DFT results

[transition-state theory on optB88-vdW//r2SCAN+rVV10] clean W(110) surface, H2 adsorbed on a full inhibitor layer of (dimethylamino)trimethylsilane (bound by SiMe3(NMe2) → SiC5H14N* + ½ H2; 2.0 per nm²), 1.48 nm² slab cell, gas phase at 10 Pa (remark: r2SCAN+rVV10 missed its lab check on layers' densities and losses): log10(equilibrium coverage) of the molecularly adsorbed species at 250 °C, as a fraction of sites and with reactions neglected = -6.6
[transition-state theory on rev-vdW-DF2//r2SCAN+rVV10] amorphous SiO2 with 4.1 OH per nm², reaction O-H* + Ru(acac)2(CO)2 → O-Ru(acac)(CO)2* + Hacac (Ru(acac)2(CO)2 = bis(acetylacetonato)dicarbonylruthenium) at a full inhibitor layer of bis(dimethylamino)dimethylsilane (bound by SiMe2(NMe2)2 + H* → SiC4H12N* + C2H7N; 2.1 per nm²), 1.45 nm² cell, gas at 10 Pa (remark: not checked against measurements; one patch of a glass that a learned potential made; the slab has a lower form; with estimated vibrations): Arrhenius activation energy for desorption of the gaseous product at 250 °C = 0.85 eV, decadic logarithm of the rate constant for release of the gaseous product from the surface in s⁻¹ at 250 °C = 10.7